Simulation summary

1. GeO<sub>8</sub>TiZr<sub>2</sub> (Cmm2): HSE06 lattice constant a 6.601 Å, lattice constant b 6.613 Å, lattice constant c 6.182 Å
2. Pt<sub>3</sub>SSe<sub>3</sub>Te<sub>2</sub> (P1), point defect Sb<sub>Te</sub> (site 1 of 2), 1 out of 8: PBEsol lattice constant a 3.824 Å, lattice constant b 4.971 Å, lattice constant c 10.12 Å, mean distance from the doped site to its 3 nearest neighbours 2.652 Å, change in volume per atom -0.210 %
3. Ni<sub>9</sub>Sc<sub>2</sub>V (P4/mmm), point defect Cr<sub>V</sub>, 1 out of 4: r²SCAN lattice constant a 3.614 Å, lattice constant c 10.85 Å, mean distance from the doped site to its 12 nearest neighbours 2.465 Å, change in volume per atom -0.181 %
4. La2Pd4Ga3Si (C222): r²SCAN lattice constant a 6.193 Å, lattice constant b 6.248 Å, lattice constant c 9.981 Å
5. Pb4Cd2Se5Te (P-3m1): HSE06 lattice constant a 4.295 Å, lattice constant c 21.02 Å, density 7.794 g/cm³, mean distance to the nearest neighbour 3.011 Å, shortest distance between two atoms 2.901 Å
6. spinel Mg<sub>2</sub>O<sub>4</sub>V, point defect Cl<sub>O</sub>, 1 out of 16: PBEsol lattice constant a 8.447 Å, mean distance from the doped site to its nearest neighbour 2.268 Å, change in volume per atom 4.354 %
7. B20 AlPt, point defect Pd<sub>Al</sub>, 1 out of 16: r²SCAN lattice constant a 4.890 Å, mean distance from the doped site to its 7 nearest neighbours 2.739 Å, change in volume per atom 0.745 %
8. Rb<sub>2</sub>Sb<sub>2</sub>Sn (C2/c), point defect Te<sub>Sb</sub>, 1 out of 12: HSE06 lattice constant a 10.85 Å, lattice constant b 14.96 Å, lattice constant c 7.512 Å, mean distance from the doped site to its 2 nearest neighbours 3.026 Å, change in volume per atom 0.182 %
9. TiNb3Mo4 (Pmmm), Ta substituting for Nb (site 1 of 2), 1 in 12: r²SCAN lattice constant a 3.208 Å, lattice constant b 4.529 Å, lattice constant c 9.040 Å, mean distance from the doped site to its 8 nearest neighbours 2.779 Å, change in volume per atom -0.021 %
10. C54 Al<sub>2</sub>Ru, point defect O<sub>Al</sub>, 1 out of 16: r²SCAN lattice constant a 4.654 Å, lattice constant b 7.974 Å, lattice constant c 8.852 Å, mean distance from the doped site to its 10 nearest neighbours 2.579 Å, change in volume per atom -0.541 %
11. BaRh2SnAs (I4mm), P substituting for As, 1 in 5: r²SCAN lattice constant a 4.145 Å, lattice constant c 13.54 Å, mean distance from the doped site to its 4 nearest neighbours 2.292 Å, change in volume per atom -0.660 %
12. RuIr6Ni (P4/mmm): r²SCAN lattice constant a 3.797 Å, lattice constant c 7.616 Å